Calculated properties

| Formula | Symmetry | Case | Method | Result |
|---|---|---|---|---|
| monoclinic LiMn2O4(100) surface | C2/m, No. 12 | Li termination above 2 O and, on the other side, Mn2O4 termination above Li | r2SCAN+U | γ_avg 0.81 J m-2; height of occupied surface states above the valence-band maximum (VBM) 0.21 eV; half the trace of the mean surface stress tensor (tensile positive) -0.2 N/m |
| orthorhombic Y4RhPd3(010) surface | Pmm2, No. 25 | Y2Pd2 termination above Y2RhPd and, on the other side, Y2RhPd termination above Y2Pd2 | DFT (r2SCAN) | γ_avg 1.33 J m-2; half the trace of the mean surface stress tensor (tensile positive) 0.8 N/m |
| monoclinic Ni7Si8(001) surface | P2/m, No. 10 | Si termination above Ni, Ni, Si, Si and 2 Ni and, on the other side, Si termination above Ni | DFT (r2SCAN) | γ_avg 1.57 J m-2; half the trace of the mean surface stress tensor (tensile positive) -1.1 N/m |
| V5Mo2 | C2/m | (100) surface, ending in V over Mo, V and V and, on the other side, ending in Mo over V and V | DFT (r2SCAN) | γ_avg 2.98 J m-2; half the trace of the mean surface stress tensor (tensile positive) 2.4 N/m |